Q: What does r2SCAN give for NiAs-type MoN (+1.5% biaxial strain parallel to (112̄0))?
A: The strain normal to the (11-20) plane is -1.074 %.

Task: estimate the PBEsol result for AlNb₂C MAX phase (space group P6₃/mmc, hexagonal) (+0.8% biaxial strain parallel to (112̄0)).
Answer: strain normal to the (11-20) plane -0.514 %

Q: What does PBE give for ZnCoTe₂ (space group P3m1, trigonal) (+1.5% biaxial strain parallel to (112̄0))?
A: The strain normal to the (11-20) plane is -1.381 %.

Task: estimate the PBEsol result for V₂Nb₄C₃N₃ (space group P3m1, trigonal) (+3% biaxial strain parallel to (112̄0)).
Answer: strain normal to the (11-20) plane -2.363 %

Q: What does PBEsol give for InScYN₃ (space group P3m1, trigonal) (-1.6% biaxial strain parallel to (112̄0))?
A: The strain normal to the (11-20) plane is 1.005 %.

Q: What does PBE give for hexagonal GaN (-1.5% biaxial strain parallel to (112̄0))?
A: The strain normal to the (11-20) plane is 0.979 %.

Q: What does PBE give for Al₄InCuS₈ (space group R3m, rhombohedral) (-1.5% biaxial strain parallel to (112̄0))?
A: The strain normal to the (11-20) plane is 1.127 %.

Q: What does PBEsol give for wurtzite InN (space group P6₃mc, hexagonal) (-1.2% biaxial strain parallel to (112̄0))?
A: The strain normal to the (11-20) plane is 1.141 %.

Task: estimate the PBE result for VNbN2 (space group P-6m2) (+1% biaxial strain in the (11-20) plane).
Answer: strain normal to the (11-20) plane -0.598 %

Q: What does PBEsol give for Ti₅Ge₃ (space group P6₃/mcm, hexagonal) (-1% biaxial strain parallel to (112̄0))?
A: The strain normal to the (11-20) plane is 0.662 %.

Q: What does r2SCAN give for Al₇Pt₃MoW (space group P312, trigonal) (-1.5% biaxial strain parallel to (112̄0))?
A: The strain normal to the (11-20) plane is 1.598 %.

Q: What does PBEsol give for ZnS (space group P6₃mc, hexagonal) (+1.6% biaxial strain parallel to (112̄0))?
A: The strain normal to the (11-20) plane is -1.197 %.

Q: What does PBEsol give for α-Si₃N₄ (space group P31c, trigonal) (+1.5% biaxial strain parallel to (112̄0))?
A: The strain normal to the (11-20) plane is -1.000 %.

Q: What does PBEsol give for HgAuNi₆ (space group P6̄m2, hexagonal) (+2.25% biaxial strain parallel to (112̄0))?
A: The strain normal to the (11-20) plane is -2.033 %.

Task: estimate the PBEsol result for ordered Hg₀.₅Zn₀.₅S (space group P3m1, trigonal) (+2% biaxial strain parallel to (112̄0)).
Answer: strain normal to the (11-20) plane -2.020 %

Task: estimate the PBEsol result for delta-Al₃Pd₂ (+1.5% biaxial strain parallel to (112̄0)).
Answer: strain normal to the (11-20) plane -1.243 %

Task: estimate the PBEsol result for ordered W₀.₅Mo₀.₅N (space group P3̄m1, trigonal) (-1% biaxial strain parallel to (112̄0)).
Answer: strain normal to the (11-20) plane 0.793 %

Q: What does PBE give for Al3AsSb2 (space group P3m1) (-1.5% biaxial strain in the (11-20) plane)?
A: The strain normal to the (11-20) plane is 0.967 %.

Task: estimate the PBEsol result for Sr3ZrTi2O9 (space group P-3m1) (+0.75% biaxial strain in the (11-20) plane).
Answer: strain normal to the (11-20) plane -0.523 %

Task: estimate the PBEsol result for YAgO₂ (space group P6₃/mmc, hexagonal) (-0.5% biaxial strain parallel to (112̄0)).
Answer: strain normal to the (11-20) plane 0.419 %

Task: estimate the PBEsol result for Ga₂InSb₂As (space group P3m1, trigonal) (+1% biaxial strain parallel to (112̄0)).
Answer: strain normal to the (11-20) plane -0.755 %

Task: estimate the PBEsol result for ordered Ga₀.₅Al₀.₅P (space group R3m, rhombohedral) (-2.25% biaxial strain parallel to (112̄0)).
Answer: strain normal to the (11-20) plane 1.502 %

Q: What does r2SCAN give for HgCdMgSe₃ (space group P3m1, trigonal) (-1.6% biaxial strain parallel to (112̄0))?
A: The strain normal to the (11-20) plane is 1.631 %.

Task: estimate the PBE result for Mn2SeTe (space group P-6m2) (+1% biaxial strain in the (11-20) plane).
Answer: strain normal to the (11-20) plane -0.876 %

Q: What does PBE give for YLa₅O₉ (space group P3m1, trigonal) (+1.5% biaxial strain parallel to (112̄0))?
A: The strain normal to the (11-20) plane is -1.514 %.

Task: estimate the PBEsol result for ordered Mg₀.₅Zn₀.₅O (space group P3m1, trigonal) (+1% biaxial strain parallel to (112̄0)).
Answer: strain normal to the (11-20) plane -1.031 %

Task: estimate the PBEsol result for GdYTe2 (space group P-6m2) (-1.2% biaxial strain in the (11-20) plane).
Answer: strain normal to the (11-20) plane 1.127 %

Task: estimate the PBEsol result for ordered GaAs₀.₆Sb₀.₄ (space group R3m, rhombohedral) (+1.2% biaxial strain parallel to (112̄0)).
Answer: strain normal to the (11-20) plane -0.786 %

Q: What does PBEsol give for hcp Cu (+1% biaxial strain parallel to (112̄0)) (remark: doubtful)?
A: The strain normal to the (11-20) plane is -0.812 %.

Task: estimate the PBE result for Cd4Hg2SSe5 (space group P3m1) (+1.6% biaxial strain in the (11-20) plane).
Answer: strain normal to the (11-20) plane -1.650 %

Task: estimate the PBEsol result for Al₂YScO₆ (space group P3̄m1, trigonal) (-0.8% biaxial strain parallel to (112̄0)).
Answer: strain normal to the (11-20) plane 0.814 %

Task: estimate the PBE result for MoW₃Ta₂N₆ (space group P3m1, trigonal) (+2% biaxial strain parallel to (112̄0)).
Answer: strain normal to the (11-20) plane -2.548 %